Calculated properties

* trimethylsilylated α-cristobalite SiO2(101) (2.4 OSiMe3/nm², 2.4 OH/nm²), C atom (in a molecule with no bond to the surface; bonded to 3 H and C) of intact adsorbed BuNH2, coverage = 0.61/nm2: r²SCAN ΔSCF on r²SCAN+rVV10 geometries (remark: its lab check passed, but had no case like this; one of several forms of this termination) C 1s core-level binding energy (CLBE, from the surface's pre-adsorption vacuum level, aligned to one measured peak) 290.06 eV
* β-Si3N4(0001) with NH2 and NH coverages of 6.0 and 6.0 nm⁻², etch step (*N)2(*NH)Si(CF3) + HF(g) → (*N)2(*NH)SiF + CHF3(g) (HF replacing CF3), in-plane cell area of 1.50 nm²: r²SCAN+rVV10 Si-F distance at the transition state (a bond that the reaction forms) 3.29 Å, C-H distance at the transition state (a bond that the reaction forms) 1.48 Å, fluorine–hydrogen separation in the transition state for the bond that breaks 1.08 Å, silicon–carbon separation in the transition state for the bond that breaks 3.08 Å, lower limit of the transition-state imaginary vibrational frequency 227 cm^-1
* interstitial O near the interface of SiO2 on the polar faces of 4H-SiC (model 3), 4.6 Å into the 4H-SiC from interface 1, the Si face, (0001), of 4H-SiC against SiO2, bonded to 1 C + 1 Si at charge 0, bonded to 3 Si at charge -2: DFT (r2SCAN) (remark: one site in one model; one charge is only metastable; the same calculation in HSE06 missed its lab check) 0/-1 trap level above the valence band edge of 4H-SiC 2.97 eV
* amorphous mixed oxide of indium, gallium and zinc in the atomic proportions 2:1:2, O atom (neighbours Zn at 1.96 Å (which has 5 O), Zn at 1.99 Å (5 O), In at 2.11 Å (6 O), In at 2.25 Å (6 O)), quenched sample no. 7, free of defects, convolved with a 1 eV broadening function, energies calibrated on the observed peak of ZnO: LAK with a full core hole on r²SCAN geometries (remark: not checked against measurements; a learned potential made the glass) O K-edge absorption cross section at the 1st of 4 peaks 0.79 Mb, O K-edge XANES peak height (absolute cross section, 2nd of 4 peaks) 0.82 Mb, O K-edge XANES peak cross-section (peak 3 of 4) 0.74 Mb, absolute height of the 4th of 4 oxygen K-edge XAS peaks 0.40 Mb
* amorphous mixed oxide of indium, gallium and zinc in the atomic proportions 3:1:2, O atom (bonded to 1 In, 1 Ga and 2 Zn; 3.05 Å from the defect) at interstitial H (charge -1; as H on metal; nearest metals Ga at 1.7 Å, In at 1.9 Å, In at 2.3 Å, Zn at 3.2 Å and Ga at 3.5 Å): HSE06 on r²SCAN geometries (remark: such values missed their lab check; a learned potential made the glass; usually not the lowest form at this charge) ¹⁷O quadrupole coupling constant (C_Q) -2.29 MHz
* zinc blende gallium arsenide (F-43m), Ti_i defect, charge +2, spin 1, about C3v symmetry, nucleus: Ti with 4 Ga at 2.66 to 2.71 Å and 6 As at 2.79 to 2.87 Å, part of the defect and with the most spin: hybrid DFT (HSE06) (remark: transition-metal guests' couplings missed their lab check; the orbital term is left out, and may be large) A_dip(⁴⁷Ti) (A∥ = A_iso + 2A_dip) 3.80 MHz
* Ru_Al at the Σ7 (321)[-111] STGB in CsCl-type NiAl, solute coverage of 1.09 nm⁻²: DFT (PBEsol) (remark: not checked against measurements) segregation energy at the most favorable site relative to the corresponding bulk NiAl site, negative if segregating -0.54 eV
* V_O near the orthorhombic Hf0.5Zr0.5O2(100)/amorphous Al2O3 interface, o-Hf0.5Zr0.5O2, 2.1 Å from interface 1, 2×Hf + 1×Zr coordination: TASK (remark: one site in one model; shallow levels aren't counted) favored charge state at E_F = E_V of orthorhombic Hf0.5Zr0.5O2 2 e, lowest-energy charge state with the Fermi level at the conduction-band minimum of orthorhombic Hf0.5Zr0.5O2 -2 e
* bare 4H-SiC(11-20), O atom (in C5H7O2; bonded to C, and to Si of the surface; one of 2 alike) of reacted acetylacetone (enol) (split into C5H7O2 (on C and Si) and H (on C)), coverage = 0.93/nm2: r²SCAN ΔSCF on r²SCAN+rVV10 geometries (remark: other products may be lower) O 1s core-level binding energy (CLBE, from the surface's pre-adsorption vacuum level, aligned to one measured peak) 536.77 eV
* diamond (carbon), O_C–Al_C center, charge 0, spin 1/2, about Cs symmetry, nucleus: C with 4 C at 1.50 to 1.55 Å, 1.5 Å from the atom with the most spin: hybrid DFT (HSE06) isotropic ¹³C hyperfine coupling constant -24.6 MHz, ¹³C anisotropic hyperfine parameter b (A∥ = a + 2b) -0.79 MHz, Voronoi spin population of the atom -0.007 electrons, s-projected spin magnetization within the atom's PAW sphere -0.004 electrons, l = 1 component of the spin population in the atom's PAW sphere -0.017 electrons
* amorphous In-Ga-Zn oxide (In:Ga:Zn = 10:1:1), In atom (bonded to 6 O; 3.25 Å from the defect) at interstitial H (charge -1; as a hydroxyl; nearest metals In at 2.4 Å, In at 2.5 Å, In at 2.7 Å, In at 2.9 Å and Ga at 3.2 Å): LAK on r²SCAN geometries (remark: such values missed their lab check, which had only other elements; a learned potential made the glass; it may ionize in a larger cell; metals trap two of the electrons, and in HSE06 such forms are almost never as stable as charge +1; includes a lasting rearrangement of the glass) ¹¹⁵In nuclear quadrupole coupling constant (C_Q) 178 MHz
* A-lanthanum oxide, Hf_La–Hf_La center, charge +1, spin 1/2, about C1 symmetry, nucleus: La with 7 O at 2.38 to 2.73 Å, 3.99 Å from the atom with the most spin: hybrid DFT (HSE06) (remark: this charge is never the stable one; the isotropic part lacks core polarization) principal ¹³⁹La hyperfine coupling of smallest magnitude 21.9 MHz, ¹³⁹La A-tensor principal component (intermediate in magnitude) 22.9 MHz, largest-magnitude principal value of the HFC tensor A(¹³⁹La) 23.8 MHz
* e + BCl2(NC4H8) → NC4H8 + BCl2+ + 2e (dissociative ionization, gas phase), ligand: pyrrolidino: PBE0-D3(BJ)//ωB97X-D3(BJ) (remark: not checked against measurements) thermochemical threshold at 0 K 12.66 eV
* V on W's site in amorphous Ru46W28N26, mean over sites: PBEsol on r²SCAN geometries (remark: not checked against measurements; a learned potential made the glass; only 2 sites gave a value) substitutional defect formation energy (bulk V and bulk W reservoirs) -0.90 eV
* ZrO2 (polar orthorhombic, No. 29) doped with La and W on 12.5% and 6.25% of the cation sites respectively, fully relaxed, one Zr26La4W2O64 special quasirandom structure (SQS), single-domain, x_1 along the long axis and x_3 along P, with P referenced to fluorite: r²SCAN+rVV10 (remark: not checked against measurements) second-order elastic constant C44 70 GPa, second-order elastic constant C55 61 GPa, second-order elastic constant C66 90 GPa
* HF2⁻ attack on the Ge-Ge bond of GeH-Ge in water, at a corner site of a ten-atom Ge cluster capped with H that models a Ge(111) surface, explicit solvation by 3 extra waters, 1 molar etchant, direct channel, not via an adduct: PBE0-D3(BJ)/SMD//B3LYP-D4 (remark: this method missed its lab check; rough, as its top isn't a saddle; ωB97M-V's barriers for Ge and SiGe are far above those from measured etch rates) ΔG‡ at 25 °C (maximum rise in G from the reactants or any prior minimum) 160.9 kJ/mol, log10 of the pseudo-first-order Eyring rate constant per bond in s⁻¹ at 25 °C and 1 mol/L etchant -15.4